Formula & Case & Method & Remark & net reaction energy including product desorption, relative to the separated reactants [eV] & Desorption energy of the volatile product [eV] \\
\hline
(01$\bar{1}$2) InF$_{3}$ surface & ligand transfer F* + Hacac → acac* + HF, which hands acac to a top In atom (originally bonded to 6 F), periodic surface cell, 1.17 nm² in area & rev-vdW-DF2//r2SCAN+rVV10 & not checked against measurements; the product has a lower form & 0.42 & 1.01 \\